Computed values

- α-cristobalite SiO2(101) surface with a coverage of 4.9 Cl/nm², etch step (*O)2SiCl2 + HCl(g) → (*O)SiCl3 + *OH (HCl breaking the Si-O back bond; once the site has reacted with 1 HCl), 1.63 nm² slab model: r2SCAN+rVV10 ZPE correction to the activation energy from the adsorbed state 0.04 eV, transition-state ZPVE relative to that of the separated reactants 0.07 eV, change in zero-point energy upon adsorption, before reaction 0.04 eV, ΔZPE of reaction, from isolated reactants to product 0.13 eV